Computed values

formula, symmetry, case, functional, mean atomic volume [Å3/atom]
Zn2AuAg3O8, "P-1, triclinic", -, DFT (PBEsol), 11.6
CBrAs, "R3m, rhombohedral", -1% biaxial strain parallel to (0001), rVV10, 27.9